Simulation summary

| Formula | Symmetry | Case | Method | Remark | Result |
|---|---|---|---|---|---|
| Ta₄Mo₅(110) | I4/mmm, no. 139 | film thickness 13.6 Å | r2SCAN | - | electronic density of states near the Fermi level (within about 0.2 eV) 0.755 states/eV per atom |
| Ba₄Sr₄Ca₅(101) | I4/m, no. 87 | film thickness 16.5 Å | PBEsol | - | electronic density of states near the Fermi level (within about 0.2 eV) 1.531 states/eV per atom |
| Ti2Ir3Sn2 | R3m | (11-20) surface, 6.6 Å film | BEEF-vdW | - | electronic density of states near the Fermi level (within about 0.2 eV) 0.581 states/eV per atom |
| Y4HfN5 | I4/m | (110) surface, 16.0 Å film | PBEsol | - | electronic density of states near the Fermi level (within about 0.2 eV) 0.183 states/eV per atom |
| pentavanadium trisilicide(101) | I4/mcm, no. 140 | film thickness 8.4 Å | HSE06 | - | electronic density of states near the Fermi level (within about 0.2 eV) 0.422 states/eV per atom |
| ScAuAgGa(110) | F4̄3m, no. 216 | film thickness 6.9 Å | HSE06 | doubtful: the cells may differ in a second way, such as a distortion that only some of them made, so their differences needn't come from the stated change | electronic density of states near the Fermi level (within about 0.2 eV) 0.484 states/eV per atom |
| TiCoNi₂Al₂ | - | slab model of the (010) surface, ~12 Å thick, indexed on the ordered crystal's axes | HSE06 | - | electronic density of states near the Fermi level (within about 0.2 eV) 0.285 states/eV per atom |
| RhPt₂Zn(100) | I4/mmm, no. 139 | film thickness 3.8 Å | WC | - | electronic density of states near the Fermi level (within about 0.2 eV) 1.293 states/eV per atom; maximum spin magnetic moment on a single atom 0.000 Bohr magnetons |
| Sc₃SbSe₂(010) | C2/c, no. 15 | film thickness 5.9 Å | r2SCAN | - | electronic density of states near the Fermi level (within about 0.2 eV) 0.457 states/eV per atom |
| Sc₆PtCu₅(010) | Cmmm, no. 65 | film thickness 20.5 Å | r2SCAN | - | electronic density of states near the Fermi level (within about 0.2 eV) 0.704 states/eV per atom |
| Cs₂TlMnCl₆ | - | slab model of the (110) surface, about 8 Å thick, orientation given in the ordered crystal's axes, with bromine in place of the outermost chlorine | LDA | - | electronic density of states near the Fermi level (within about 0.2 eV) 0.375 states/eV per atom; spin polarisation in the vicinity of the Fermi level 100 %; maximum spin magnetic moment on a single atom 3.694 Bohr magnetons |
| YPt5Al2 | I4/mmm | - | PBEsol | - | electronic density of states near the Fermi level (within about 0.2 eV) 0.213 states/eV per atom; shear modulus (VRH average) 77.74 GPa; Young's modulus E in the Hill approximation 206.0 GPa; C11 280.6 GPa; C12 153.0 GPa; C13 158.5 GPa |